Calculated properties

(101) surface of α-cristobalite SiO₂ with 4.9 Q³ silanols/nm², band of the O-H stretch of weakly hydrogen-bonded OH bonded to Si (2 modes per cell) at the reacting site before the step O-HfCl3* + HCOOH → O-HfCl2(O2CH)* + HCl (earlier: HfCl4 binds at O-H and loses Cl as HCl), 1.6 nm² cell
functional: DFT-PBEsol
remark: such values missed their lab check in r2SCAN+rVV10
intensity-weighted band center in the harmonic approximation: 3598 cm^-1

gallium mononitride, vacancy–B defect pair (V_Ga–B_Ga), charge 0, C1 symmetry, local vibrational mode: the 4th highest of 6, in a phonon gap
functional: DFT-r2SCAN
remark: its lab check passed, but had no case like this; the ground state's spin is unsure
harmonic frequency ω: 456 cm^-1
harmonic vibrational frequency with the defect's ¹¹B replaced by ¹⁰B: 460 cm^-1

bare monoclinic HfO2(-111), band of the symmetric Si-Cl stretch of Cl bonded to Si (mixed with the Si-Cl stretch of Cl bonded to Hf and Si; one mode per cell) at the reacting site after the step SiCl4 → SiCl3* + Cl*, 1.3 nm² cell
functional: rev-vdW-DF2
remark: such values missed their lab check in r2SCAN+rVV10; the product may have lower forms
harmonic frequency ω: 535 cm^-1

bare Ru(0001), band of the umbrella of CH3 bonded to three Ru (one mode per cell) at the reacting site after the step SiMe3* → SiMe2* + Me* (earlier: SiMe3(NMe2) dissociates at its bond to NMe2), 1.0 nm² cell
functional: DFT-PBEsol
remark: such values missed their lab check in r2SCAN+rVV10; the product may have lower forms
harmonic frequency ω: 1128 cm^-1

bare iridium (111) substrate, band of the rock of CH3 bonded to N (the 2nd highest in wavenumber of 4 such; one mode per cell) at the reacting site after the step Hf(NMe2)4 → Hf(NMe2)3* + NMe2*, 1.0 nm² cell
functional: DFT-PBEsol
remark: such values missed their lab check in r2SCAN+rVV10; the product may have lower forms
harmonic frequency ω: 1141 cm^-1

a-InGaZnO₄ surface at a coverage of 6.9 OH/nm², band of the bend of OH bonded to Ga (the lower in wavenumber of 2 such; one mode per cell) at the reacting site before the step O-H* + TiCl4 → O-TiCl3* + HCl, 1.2 nm² cell
functional: rev-vdW-DF2
remark: such values missed their lab check in r2SCAN+rVV10; one small patch, and a learned potential made the glass
harmonic frequency ω: 825 cm^-1

Ge(110) covered with hydrogen except at the reacting site, band of the scissor of BH2 bonded to Ge (one mode per cell) at the reacting site after the step BH3(g) → BH2* + H* (at two bonded surface atoms (bare Ge and bare Ge)), 1.4 nm² cell
functional: rev-vdW-DF2
remark: the product may have lower forms
harmonic frequency ω: 1076 cm^-1

H/4H-SiC(0001) (1 ML, Si on-top sites), band of the antisymmetric C-H stretch of CH3 bonded to N (the highest in wavenumber of 3 such; 3 modes per cell) at the reacting site after the step Si-H* + Hf(NMe2)4 → Si-Hf(NMe2)3* + HNMe2, 1.0 nm² cell
functional: DFT-PBEsol
remark: the product may have lower forms
intensity-weighted band center in the harmonic approximation: 3033 cm^-1

bixbyite In2O3 in Ia-3, N on O's site next to Zn on In's site, charge +2, C1 symmetry, local vibrational mode: the only one, mainly a stretch of O-N
functional: HSE06 at r2SCAN's lattice
remark: its lab check passed, but had no case like this
harmonic frequency ω: 1502 cm^-1

clean Si(001)-2×1, band of the Si-Cl stretch of Cl bonded to Si (one mode per cell) at the reacting site after the step SiH3Cl(g) → SiH2Cl* + H* (at the two atoms of one dimer (bare Si and bare Ge)), 2.4 nm² cell
functional: DFT-PBEsol
remark: the product may have lower forms
harmonic frequency ω: 510 cm^-1

AlN(10-10) slab with a single H adsorbed on every top-layer N and a single OH on every top-layer Al, band of the C-H stretch of CH3 bonded to N (the highest in wavenumber of 3 such; one mode per cell) at the reacting site after the step O-H* + Hf(NMe2)4 → O-Hf(NMe2)3* + HNMe2, 0.9 nm² cell
functional: DFT-PBEsol
remark: the product may have lower forms
harmonic frequency ω: 2992 cm^-1

gallium monoarsenide, Ga–C defect pair (Ga_As–C_As), charge -1, Cs symmetry, local vibrational mode: the highest of 3
functional: PBEsol at r2SCAN's lattice
remark: the structure may be metastable in r2SCAN; may depend on the cell's size and k-points
harmonic frequency ω: 576 cm^-1